amorphous SiO$_2$ with 4.1×10¹⁴ OH/cm², bis(cyclopentadienyl)cobalt adsorbed on a full inhibitor layer of (dimethylamino)trimethylsilane (bound by SiMe3(NMe2) + H* → SiC3H9* + C2H7N; 2.8 per nm²), A = 1.45 nm² per cell / transition-state theory on rev-vdW-DF2//r2SCAN+rVV10 (remark: not checked against measurements; one patch of a glass that a learned potential made; the slab has a lower form; with estimated vibrations) / Arrhenius desorption activation energy of the intact molecule at 250 °C 0.33 eV / log10 of the rate coefficient for molecular desorption in s⁻¹ at 150 °C 12.2 / log10 of the rate coefficient for molecular desorption in s⁻¹ at 250 °C 13.0
a parallel bilayer of WSe2 sliding from AbA BcB to AbA CaC stacking, at +1% biaxial strain, sites lettered from the bottom, anions in capitals / r2SCAN+rVV10 (remark: this method missed its lab check) / width of a shear stacking boundary according to the Frenkel-Kontorova model 4.26 nm
amorphous InGaZnO$_4$ quenched at 3 K/ps, O atom (bonded to 2 In and 1 Ga at 1.82 to 2.21 Å), defect-free quenched configuration #2 / r2SCAN with semicore states (remark: such values missed their lab check; a learned potential made the glass) / ¹⁷O quadrupole coupling constant (C_Q) 4.75 MHz
interstitial Co atom in organosilicate glass (SiCOH) with a single methyl group per Si, charge state q = 0, lowest-energy site per supercell, averaged over supercells / PBEsol on r2SCAN geometries (remark: not checked against measurements; the glass is a bond-switching model; this method may prefer other sites) / solution energy relative to bulk Co 4.22 eV / solution energy relative to an isolated Co atom -1.60 eV
gaseous Ru(CO)4(PF3)⁻, doublet, anion of: tetracarbonyl(trifluorophosphine)ruthenium / ωB97X-D3(BJ) / ZPE 1.122 eV
splitting of chemisorbed Al(CH$_3$)ClF into adsorbed Al(CH$_3$)F and a chlorine adatom on Al-terminated Al$_3$Ti(110) / harmonic transition-state theory on RPBE//rev-vdW-DF2 / log10 of the rate constant of the forward reaction in s⁻¹ at 200 °C 10.4 / log10 of the rate constant of the forward reaction in s⁻¹ at 300 °C 10.8 / log10 of the rate constant of the forward reaction in s⁻¹ at 400 °C 11.1 / log10 k$_b$ (s⁻¹ per site, unit coverages) at 300 °C 12.0 / common logarithm of the reaction probability per molecule striking the surface from the gas at 300 °C 0.0
Ga$_2$O$_3$ with an amorphous structure, O atom (bonded to 3 Ga; 3.56 Å from the defect) (the higher in coupling of 2 such) at an O vacancy holding two H (charge 0; as two H on metals; the missing O was bonded to 3 Ga; nearest metals Ga at 1.8 Å, Ga at 1.8 Å, Ga at 2.5 Å, Ga at 3.1 Å and Ga at 3.5 Å) / HSE06 on r2SCAN geometries (remark: such values missed their lab check; a learned potential made the glass) / ¹⁷O quadrupole coupling constant (C_Q) 6.14 MHz
an isolated pair of neutral Cd and Pt atoms, lowest electronic state found, relative to the separate atoms / scalar-relativistic LDA (remark: not checked against measurements) / energy relative to the separated atoms at R = 0.4 Å 8244.4 eV / energy relative to the separated atoms at R = 0.45 Å 5724.2 eV / energy relative to the separated atoms at R = 0.5 Å 4099.8 eV / energy relative to the separated atoms at R = 0.6 Å 2253.2 eV / energy relative to the separated atoms at R = 0.7 Å 1290.8 eV / energy relative to the separated atoms at R = 0.8 Å 756.1 eV
I2* dissociation into 2 I* on the Si-terminated (112) surface of tetragonal WSi$_2$ / optB88-vdW//rev-vdW-DF2 (remark: the same calculation in rev-vdW-DF2 missed its lab check; the saddle is mainly another motion than the bond's breaking) / E$_a$ from the adsorbed reactant 0.02 eV / TS energy vs. gas-phase reactant -1.25 eV
ordered Hf$_{0.5}$Zr$_{0.5}$O$_2$ in Pc, No. 7, point defect Al$_{\mathrm{Zr}}$, polar orthorhombic phase, Hf and Zr in alternate (001) planes, charge +1, spin 1, about C1 symmetry, nucleus: O with 1 Al at 1.93 Å, 2 Hf at 2.13 to 2.42 Å and 1 Zr at 2.32 Å, 2.7 Å from the atom with the most spin / DFT-HSE06 (remark: a lower, rearranged state exists) / smallest-magnitude principal value of the ¹⁷O hyperfine tensor 0.86 MHz / principal component of A(¹⁷O) with the second-largest magnitude 1.35 MHz / oxygen-17 hyperfine interaction tensor eigenvalue farthest from zero -9.05 MHz / A$_{iso}$^core(¹⁷O) 2.84 MHz
Mo 2-atom cluster on dimerized Si(100)-(2×1) carrying a single H on every dimer atom, putative ground state, reactive adsorption included / DFT-PBEsol (remark: the same calculation in r2SCAN+rVV10 missed its lab check; it reacts with the surface, and a lower structure may well be missing) / formation energy per atom with respect to bulk metal 2.61 eV / energy released per atom on forming the adsorbed cluster from free gas-phase atoms (positive if exothermic) 4.51 eV
gaseous ZrH3 / ωB97M-V//PBE0-D3(BJ) / ground-state spin multiplicity (2S+1) 2